Simulation summary

tetragonal Ba2SbH (P4/nmm) was studied in PET-MAD-S 1.6 (machine-learned potential), where its formation energy equals -1.12 eV per atom.

chalcopyrite-type CuPN2 was studied in PET-OMAD-S (machine-learned potential), where its mean lattice thermal conductivity at 300 K equals 9.560 W/(m K), its lattice thermal conductivity across the c axis at 300 K equals 8.414 W/(m K), its lattice thermal conductivity along the c axis at 300 K equals 11.85 W/(m K) and its mean lattice thermal conductivity at 300 K with a single isotope of each element equals 9.598 W/(m K).

Within HSE06 hybrid DFT, rhombohedral Zn3Mg2Se5 (R3m) (at the lattice parameters of Mg2Zn3S5) is found to have a theoretical smallest direct gap of 3.322 eV.

Within HSE06 hybrid DFT, orthorhombic Bi2BaS4 (Cmcm) is found to have a volume of 27.4 Å³ per atom.

Within HSE06 hybrid DFT, RbCaIrH6 (F-43m) is found to have a formation energy of -0.53 eV per atom.

Within r2SCAN+D3(BJ), 2H-SnS2 (P-3m1) is found to have a volume of 23.0 Å³ per atom.

orthorhombic InGa3AsBi3 (Amm2) was studied in HSE06 hybrid DFT, where its volume equals 31.0 Å³ per atom.

monoclinic GeSnO4 (Cc) was studied in DFT (PBEsol) (remark: without LO-TO splitting), where its highest zone-center phonon frequency equals 894 cm⁻¹.

orthorhombic Y3SbSe2 (Immm) was studied in DFT (PBEsol), where its volume equals 24.9 Å³ per atom.

orthorhombic GeSi3C3Sn (Amm2) was studied in PET-OMat-S (machine-learned potential) (remark: without LO-TO splitting), where its highest zone-center phonon frequency equals 755 cm⁻¹.

Within HISS+SOC, Ca2PtAuP2 (P-6m2) (+1.5% biaxial strain in the (001) plane) is found to have a theoretical band gap of 0.00 eV.

Within DFT (PBEsol), tetragonal CuNaS (P4/nmm) is found to have a volume of 16.3 Å³ per atom.

Within MACE-MPA-0 (machine-learned potential), Hf4CO (P2/m) is found to have a formation energy of -1.29 eV per atom.

TiSi3C4 (P3m1) (+2.4% uniaxial strain along [0001]) was studied in PET-OMAD-S (machine-learned potential), where its volume equals 11.2 Å³ per atom.

Within DFT (PBEsol), monoclinic AlIn3Sb2As2 (C2) (at 0.5 GPa) is found to have a lowest optical phonon at the zone centre (negative if imaginary) of 44.60 cm⁻¹.

Within HSE06 hybrid DFT, tetragonal Pd6ScSb (P4/mmm) is found to have a theoretical band gap of 0.00 eV.

PdNiAgSn (I-4m2) was studied in revTPSS, where its density of states within about 0.2 eV of the Fermi level equals 0.479 states/eV per atom and its mean Fermi velocity equals 7.434 10⁵ m/s.

monoclinic SnMoS2Te2 (C2) was studied in DFT (PBEsol) (remark: doubtful: it relaxed to a cell whose proportions differ from the given one's by over 8%), where its theoretical smallest direct gap equals 0.753 eV.

Within DFT-LDA, cubic RhPtMnHf (F-43m) is found to have a net magnetic moment of 1.03 μB per atom.

trigonal Ga8AsN7 (P3m1) was studied in DFT (PBEsol), where its mean lattice thermal conductivity at 300 K equals 46.84 W/(m K), its lattice thermal conductivity across the c axis at 300 K equals 45.98 W/(m K), its lattice thermal conductivity along the c axis at 300 K equals 48.58 W/(m K) and its mean lattice thermal conductivity at 300 K with a single isotope of each element equals 49.92 W/(m K).

tetragonal AuLa2LiO2Se2 (P-4m2) was studied in MACE-MPA-0 (machine-learned potential), where its shear modulus (Hill average) equals 20.38 GPa, its Young's modulus (Hill average) equals 55.61 GPa, its elastic constant C11 equals 134.5 GPa, its elastic constant C12 equals 46.70 GPa, its elastic constant C13 equals 48.13 GPa and its elastic constant C33 equals 79.50 GPa.

Within rSCAN, MnP-type nickel monosilicide (Pnma) (+2% biaxial strain parallel to (100)) is found to have a density of states within about 0.2 eV of the Fermi level of 0.261 states/eV per atom.

Within HSE06 hybrid DFT, tetragonal Na2Rb2SeTe (P4mm) (at the lattice parameters of Cs2Na2SeTe) is found to have a theoretical band gap of 2.47 eV.

Within optB88-vdW, monoclinic In2HgTe2Se2 (P2) is found to have a formation energy of -0.35 eV per atom.

Within OFR2, rhombohedral Au3Pt2 (R-3m) (-2% biaxial strain parallel to (0001)) is found to have a density of states within about 0.2 eV of the Fermi level of 0.427 states/eV per atom, an energy relative to the unstrained cell of 13.40 meV/atom and a mean in-plane stress, positive in tension of -6.880 GPa.

orthorhombic Co3Mn3Zr3Si2Ge (Imm2) was studied in DFT (PBEsol), where its transverse speed of sound in a polycrystal equals 3.469 km/s and its elastic Debye temperature equals 491.3 K.

monoclinic Cu2PtNi (C2/m) was studied in r2SCAN meta-GGA, where its net magnetic moment equals 0.10 μB per atom.

Within HSE06+D3, rhombohedral Sn3H12GaN (R3m) is found to have a theoretical smallest direct gap of 4.905 eV.

monoclinic AlGa3N2As2 (Cm) was studied in MS-PBEl, where its density of states within about 0.2 eV of the Fermi level equals 0.124 states/eV per atom.

tetragonal ZnPb4S3Se2 (I4mm) was studied in HSE06 hybrid DFT, where its mean electron effective mass equals 0.24 electron masses.

hexagonal Zn5Rb (P6/mmm) was studied in DFT-LDA, where its density of states within about 0.2 eV of the Fermi level equals 0.419 states/eV per atom.

NaLaSn2O6 (R3) was studied in HSE06 hybrid DFT, where its theoretical band gap equals 3.82 eV.